Simulation summary

α-cristobalite SiO<sub>2</sub>(101) surface with 4.9 single silanol groups per nm², band of the bend of OH bonded to Si (mixed with the Si-O stretch of OH bonded to Si; motion of the slab's own bonds; 2 modes per cell) at the reacting site before the step O-HfI3* + H2O → O-HfI2(OH)* + HI (earlier: HfI4 binds at O-H and loses I as HI), 1.6 nm² cell
functional: r2SCAN+rVV10
remark: such values missed their lab check in r2SCAN+rVV10
intensity-weighted band centre (harmonic): 872 cm^-1

(01-12) lithium tantalate surface (R3c), LiNbO3-type structure, 18.7 Å slab, relaxed in the 1×1 cell, cut between atomic planes 1.03 Å apart, with Li outermost on one side and O on the other, on the side cut with O outermost, for the O atom 2.48 Å below the outermost atom
functional: r²SCAN
remark: may depend on the slab's thickness
vertical shift from the bulk lattice site (positive towards the vacuum): 0.13 Å
lateral displacement relative to the bulk-terminated position: 0.06 Å
Bader charge: -1.25 e
shortest O-Ta interatomic distance: 1.837 Å

single oxygen vacancy near the interface between (100)-oriented orthorhombic HfO<sub>2</sub> and the amorphous SiO<sub>2</sub> beneath it, 0.3 Å into the orthorhombic HfO2 from interface 2, at a site bonded to 2 Hf + 1 Si
functional: HSE06
remark: one site in one model; the defect moves or rebonds away from this site; not converged with the cell's size; this method missed its lab check
Fermi energy, from the orthorhombic HfO<sub>2</sub> VBM, at which charge states +2 and 0 are equally stable: 3.83 eV
(+2/0) charge transition level relative to the o-HfO<sub>2</sub> CBM, measured downward: 2.20 eV
E<sub>t</sub> − E<sub>v</sub> (+2/0), a-SiO<sub>2</sub>: 4.25 eV
(+2/0) charge transition level below the CBM of amorphous SiO<sub>2</sub>: 3.22 eV

[Hg(C<sub>2</sub>H<sub>7</sub>NO)(H<sub>2</sub>O)<sub>3</sub>]²⁺ = [Hg(C<sub>2</sub>H<sub>7</sub>NO)(OH)]⁺ + 2 H<sub>2</sub>O + H⁺ (aqueous), ligand, in any protonation state: ethanolamine
functional: DLPNO-CCSD(T)/CBS//B3LYP-D4 plus ωB97M-V/SMD solvation with no outer waters and a literature proton hydration energy
remark: the same calculation in ωB97M-V/SMD missed its lab check; the method's mean absolute error on like measurements is 4.4 log units
pK_a at 25 °C: -7.3

Al2O3 on GaN(0001), Ga atom (bonded to 3 N at 1.85 to 1.87 Å; 2.4 Å from the defect's centre; 1.8 Å into the GaN from the interface at the N face (000-1) of GaN) at an N vacancy (charge +3; 0.9 Å into the GaN from the interface at the N face (000-1) of GaN) in a stack
functional: HSE06 ΔSCF
remark: atoms' shifts narrowly missed their lab check; one small model of the interface; the glass has partly ordered
ΔE<sub>B</sub>(Ga 2p) with respect to the mean E<sub>B</sub> inside the GaN without the defect: 2.12 eV

hydroxylated monoclinic HfO2(-111), with 2.3 terminal OH and 2.3 bridging OH per nm², surface Hf atom (bonded to 6 O, and to O of the adsorbate; 1.8 Å below the adsorbate-free surface's top heavy atom; one of 2 alike) beside the adsorbed product of the step O-Hf(OtBu)3* + H2O → O-Hf(OH)(OtBu)2* + tBuOH (earlier: Hf(OtBu)4 binds at O-H and loses OtBu as tBuOH), coverage 0.76 per nm²
functional: r2SCAN ΔSCF on r2SCAN+rVV10 geometries
remark: its lab check passed, but had no case like this; its calibration, in a metal, may not carry over; the product may have lower forms; less sure for a transition metal in a compound
Hf 4f7/2 core-level binding energy (CLBE, from the surface's pre-adsorption vacuum level, aligned to one measured peak): 21.49 eV

the gas-phase dissociation YEt2(OH) → YEt2 + OH
functional: PBE0-D3(BJ)//ωB97X-D3(BJ)
remark: not checked against measurements
0 K bond dissociation energy: 5.34 eV

LaAlO<sub>3</sub> glass, one N2 molecule
functional: r2SCAN on r2SCAN+rVV10 geometries
remark: not checked against measurements; a learned potential made the glass; in some cells counted from a lower form of the glass
incorporation energy at the lowest-energy site (relative to the isolated gas species, negative if bound, median of 5 supercells): 0.93 eV

adsorbate-free (111) surface of CoSi<sub>2</sub> with Si/Co/Si as its top three atomic layers, surface Co atom (bonded to 7 Si, and to Ga of the adsorbate; 0.5 Å below the adsorbate-free surface's top heavy atom) beside intact adsorbed GaCl3, coverage 0.91 per nm²
functional: r2SCAN+rVV10
remark: partly dissociated, with a bond stretched by over 18%; at best metastable, as a reacted form is lower
smallest bonded Co–Si distance: 2.28 Å
max. Co-Si bond distance: 2.37 Å
Co(surface)-Ga(adsorbate) bond distance: 2.30 Å

Mo_i in amorphous As<sub>2</sub>Se<sub>3</sub>, charge +1, Fermi level at mid-gap, mean over cells' lowest sites
functional: DD-PBE0 on r2SCAN geometries
remark: not checked against measurements; a learned potential made the glass; the guest binds to a flaw of the glass in some cells
solution energy relative to a free Mo atom: -5.79 eV

MgZn7Se8 (F-43m), I on Se's site, an ordered alloy, on the 16e site with 4 Zn neighbours at a mean 2.47 Å
functional: HSE06
remark: a further charge may be stable; this method missed its lab check
highest thermodynamically stable charge state: 1 e
q<sub>min</sub> (lowest stable charge state): 0.00 e

N<sub>2</sub> + bare TiN(111) (Ti-terminated) system, coverage 1.08 per nm², intact
functional: r2SCAN+rVV10
remark: the slab's magnetism is unchecked; the slab's magnetism is probably much exaggerated
deformation energy of the substrate: 0.61 eV
adsorbate contribution to the deformation energy: 2.89 eV
interaction energy of the deformed adsorbate and surface: -6.81 eV
non-local dispersion part of the adsorption energy: -0.18 eV
ΔZPE of adsorption: 0.05 eV
highest adsorbate harmonic frequency: 1056 cm^-1

4H-silicon carbide, pair made of a C-on-Si antisite defect and a vanadium atom occupying a Si lattice site, 4H polytype, charge 0, C1 symmetry, local vibrational mode: the 5th highest of 6, mostly of atoms other than the defect's C, in a phonon gap
functional: r²SCAN
squared amplitude of the mode's normalized mass-weighted eigenvector on one C atom 1.69 Å from the defect's C: 0.35
squared amplitude of the mode's normalized mass-weighted eigenvector on one C atom 1.63 Å from the defect's C: 0.14
squared amplitude of the mode's normalized mass-weighted eigenvector on one C atom 1.68 Å from the defect's C: 0.08
mode kinetic energy fraction on the larger contributor of 2 nearby C atoms: 0.05
proportion of the vibrational mode's kinetic energy localised on the carbon of the defect: 0.03
mode kinetic energy fraction on the smaller contributor of 2 nearby C atoms: 0.03

cubic diamond (carbon), Zn on a lattice site, net spin 1 μB at charge -1 and 0 μB at charge -2
functional: HISS
remark: this method missed its lab check
(2−/1−) thermodynamic transition level above the valence band edge: 3.32 eV
(2−/1−) thermodynamic transition level below the conduction band edge: 2.70 eV

bare rutile GeO<sub>2</sub>(110), ordered monolayer of the carboxylic acid C9H18O2 (R-COOH → RCOO* + H*, R = octyl, H* on a surface anion), 3.74 molecules per nm², 2 per cell
functional: rev-vdW-DF2
remark: this kind of calculation missed its lab check; sensitive to the slab's thickness
SAM thickness (uncoated surface's top atom to molecules' top atom, H atoms excluded): 8.2 Å

initially unpassivated tungsten (100) surface with fluorine adsorbed to an areal density of 2.5 atoms/nm², reaction F(g) → F(surface), 0.80 nm² cell
functional: RPBE//r2SCAN+rVV10
remark: r2SCAN+rVV10 missed its lab check; r2SCAN+rVV10's magnetism here may be an artefact
average reaction energy from zero to this coverage: -5.31 eV

6-layer stack of BN in Ab Ca Bc Ca Ab Bc stacking, sites lettered from the bottom, anions in capitals
functional: HSE06 on r2SCAN+rVV10 geometries
remark: not checked against measurements
avg. ESP at layer 2 atoms minus avg. ESP at layer 1 atoms (bottom-up numbering): -90.2 mV
avg. ESP at layer 3 atoms minus avg. ESP at layer 2 atoms (bottom-up numbering): -113.3 mV
avg. ESP at layer 4 atoms minus avg. ESP at layer 3 atoms (bottom-up numbering): 115.5 mV
avg. ESP at layer 5 atoms minus avg. ESP at layer 4 atoms (bottom-up numbering): 116.2 mV
avg. ESP at layer 6 atoms minus avg. ESP at layer 5 atoms (bottom-up numbering): 90.9 mV

monoclinic zirconium dioxide (P2<sub>1</sub>/c), pair made of a Cl atom occupying an O lattice site and a Ta atom occupying a Zr lattice site, charge -2, on the O site with 3 Zr at 2.05 to 2.16 Å, atom: Ta with 5 O at 2.02 to 2.22 Å, 1 Cl at 2.46 Å and 1 Zr at 2.71 Å, part of the defect
functional: PBEsol ΔSCF on r2SCAN geometries
remark: such values missed their lab check, which had only other elements; the frozen core may make Ta's shifts 10 to 20% too large
Ta 4f BE shift referenced to the tantalum-on-zirconium defect with charge +1: -3.82 eV

hydroxylated α-Al2O3(0001), with 15.3 bridging OH per nm², those unreacted O-H bonds that were held in place (16 per cell) around the step O-H* + Si(nPr)Cl3 → O-Si(nPr)Cl2* + HCl, 1.4 nm² cell
functional: finite-field PBEsol
remark: not checked against measurements; the product may have lower forms; each bond is taken as a local mode
total infrared stretching intensity after the reaction step, polarised perpendicular to the surface: 105 km/mol

Si<sub>52</sub>N<sub>56</sub>H<sub>16</sub> model of Si-rich a-SiN:H with 13% hydrogen content, reaction Si-H + HBr → Si-Br + H2 of one molecule with one Si-H bond, at one 1.48 Å bond picked as typical, with the attacked Si bonded to 1 H, 2 N and 1 Si, and the leaving H to 1 Si
functional: rev-vdW-DF2 on r2SCAN+rVV10 geometries
remark: the same calculation in r2SCAN+rVV10 missed its lab check on reaction energies; the glass is a bond-switching model
ΔE<sub>rxn</sub> (vs. free molecule + empty glass, by-product removed to the gas phase, negative = favourable): -0.10 eV

β-Si<sub>3</sub>N<sub>4</sub>(0001) functionalized with NH<sub>2</sub> at 6.0/nm² and NH at 6.0/nm², band of the antisymmetric N-H stretch of NH2 bonded to Si (one mode per cell) at the reacting site before the step N-HfCl3* + N2H4 → N-HfCl2(NHNH2)* + HCl (earlier: HfCl4 binds at N-H and loses Cl as HCl), 1.5 nm² cell
functional: r2SCAN+rVV10
remark: not checked against measurements
integrated IR absorption intensity per cell, polarised along the surface normal: 1.7 km/mol

La<sub>3</sub>Rh<sub>4</sub>Ge<sub>4</sub> (Immm), r2SCAN structure, axes a < b < c
functional: r2SCAN + Boltzmann transport with a constant mean free path
remark: not checked against measurements
three-axis average of the transverse orbital MR at a field-mean free path product of 100 T nm: 2.4 %
three-axis average of the transverse orbital MR at a field-mean free path product of 1000 T nm: 63 %
longitudinal orbital MR ratio [ρ(B) − ρ(0)]/ρ(0) at Bℓ = 100 T nm, three-axis mean: 0.55 %
longitudinal orbital MR ratio [ρ(B) − ρ(0)]/ρ(0) at Bℓ = 1000 T nm, three-axis mean: 10 %

H2Se adsorbed on bare C54-TiSi2(001), coverage 0.64 per nm², intact
functional: optB88-vdW
remark: not checked against measurements; the thin slab distorts; the surface is metastable, as it has a lower form; at best metastable, as a reacted form is lower in r2SCAN+rVV10
adsorption energy (negative if bound): -0.95 eV

reaction MoCp2* → Mo(Cp)* + (Cp)* on Mo/N-terminated β-Mo2N(001)
functional: harmonic transition-state theory on optB88-vdW//rev-vdW-DF2
remark: the same calculation in rev-vdW-DF2 missed its lab check on barriers; an adsorbate's ring lies on the surface, and has nearly left its metal
log10 k<sub>fwd</sub> (s⁻¹) at 200 °C: 9.0
log10 k<sub>fwd</sub> (s⁻¹) at 300 °C: 10.0
log10 k<sub>fwd</sub> (s⁻¹) at 400 °C: 10.6

t-phase HfO<sub>2</sub> (space group P42/nmc) with 6.25 cation% Sc and 6.25 cation% P, stress-free, one quasi-random Hf28Sc2P2O64 cell
functional: r2SCAN+rVV10
remark: the tetragonal cell is distorted, and is tetragonal only on average
effective coordination number around O: 3.0
mean bond distance of O to its bonded neighbours: 2.050 Å

bare, unpassivated (10-10) GaN, N atom (in C2H6N; bonded to 2 C, and to Ga of the surface) of reacted SiH(NMe2)3 (split into C4H13N2Si (on Ga and N) and C2H6N (on Ga)), coverage 1.01 per nm²
functional: r2SCAN ΔSCF on r2SCAN+rVV10 geometries
remark: its lab check passed, but had no case like this; other products may be lower
N 1s core-level binding energy (CLBE, from the surface's pre-adsorption vacuum level, aligned to one measured peak): 402.60 eV
ΔE<sub>B</sub>(N 1s) relative to the substrate line: 0.81 eV
N 1s core-level shift excluding final-state screening, relative to the same line of the substrate: -0.25 eV
final-state contribution to the N 1s core-level shift relative to the substrate peak: 1.06 eV

N substituting for O near the a-HfO<sub>2</sub>/a-In<sub>3</sub>GaZn<sub>2</sub>O<sub>8</sub> interface, 0.5 Å into the amorphous In3GaZn2O8 from interface 1, at a site bonded to 1 Ga + 1 Hf + 1 Zn
functional: HSE06
remark: one site in one model; a metastable level; the glass itself may hold the carrier; includes a wider rearrangement of the stack; not converged with the cell's size; this method missed its lab check
E<sub>t</sub> − E<sub>v</sub> (+3/+2), a-In<sub>3</sub>GaZn<sub>2</sub>O<sub>8</sub>: 1.65 eV
(+3/+2) charge transition level below the CBM of amorphous In<sub>3</sub>GaZn<sub>2</sub>O<sub>8</sub>: 0.62 eV
E<sub>t</sub> − E<sub>v</sub> (+3/+2), a-HfO<sub>2</sub>: 2.04 eV
(+3/+2) charge transition level below the CBM of amorphous HfO<sub>2</sub>: 3.51 eV
E<sub>t</sub> − E<sub>v</sub> (+2/+1), a-In<sub>3</sub>GaZn<sub>2</sub>O<sub>8</sub>: 1.54 eV
(+2/+1) charge transition level below the CBM of amorphous In<sub>3</sub>GaZn<sub>2</sub>O<sub>8</sub>: 0.72 eV

amorphous SiO2 on amorphous InGaZnO4, Si atom (bonded to 1 F at 1.57 Å and 3 O at 1.60 to 1.61 Å; bonded to the added F; 5.6 Å into the amorphous SiO2 from the other interface) at an O vacancy with added F (charge +1; 5.7 Å into the amorphous SiO2 from the interface) in a stack
functional: HSE06
remark: one small model of the interface
silicon partial atomic charge (IAO scheme, ground state): 1.91 e

cubic Y2O3 (Ia-3), Ca on Y's site next to N on O's site, charge +2, spin 1, on the Y site with 6 O at a mean 2.28 Å, about C1 symmetry, nucleus: O with 4 Y at 2.28 to 2.31 Å, 2.89 Å from the atom with the most spin
functional: HSE06
¹⁷O HFC principal value A<sub>ii</sub> (lowest in magnitude): -0.30 MHz
¹⁷O principal hyperfine coupling constant (middle by magnitude): -0.34 MHz
oxygen-17 hyperfine interaction tensor eigenvalue farthest from zero: -7.14 MHz
core-polarisation term of the isotropic ¹⁷O HFCC: 1.70 MHz

MoO<sub>2</sub>Cl<sub>2</sub>* → MoO<sub>2</sub>Cl* + Cl* on Mo(321) precovered with 7.2 CH<sub>3</sub>/nm², 1.11 nm² cell
functional: harmonic transition-state theory on RPBE//rev-vdW-DF2
remark: the barrier may be too high, as the path starts above the reactants' lowest state; the layer rearranges into a higher form than its reference, and a lower one may exist; the search may have missed a lower arrangement of the layer; no saddle was found on the path; may be too fast, as any rise to the separated fragments isn't counted
log10 of the reactive sticking probability at 300 °C, assuming no blocking by the layer: -3.3

V_Ga near the interface of HfO<sub>2</sub> with the (0001) face of GaN, 3.5 Å into the GaN from interface 1, the Ga face, (0001), of GaN against HfO2, at a site bonded to 4 N
functional: r²SCAN
remark: one site in one model; a lower electronic state wasn't relaxed; includes a wider rearrangement of the stack; a broken-symmetry spin state; the same calculation in HSE06 missed its lab check
effective U for charge state 0: -0.55 eV

RuTi (Pm-3m), Hf migration by the vacancy mechanism, starting from Hf on Ru's site and a vacancy of Ru, whose lowest pair has Hf moved to Ti's site
functional: r²SCAN
remark: a structure wasn't relaxed in its final electronic state
net atomic charge of Hf from Bader analysis, lowest-energy state: 1.38 e
magnetic moment of Hf in the lowest-energy state: 0.09 μB
relaxation volume in the lowest-energy state: 5.3 Å3
d<sub>min</sub>(Hf-Ru) in the lowest-energy configuration: 2.67 Å
d<sub>min</sub>(Hf-Ti) in the lowest-energy configuration: 2.85 Å